Simulation summary

When Al-substituting Ag at the [001] symmetric tilt Σ5 (310) grain boundary in CsCl-type NiAl (areal solute density 1/0.78 nm⁻²) is calculated with PBEsol (remark: not checked against measurements), the min E_seg vs. substitutional solute in bulk NiAl (E_seg < 0: segregation favored) is -0.66 eV.